First-principles data

| formula | space group | method | calculated band gap Eg [eV] |
|---|---|---|---|
| CaGeP2 | I-42d | HSE06 | 1.5 |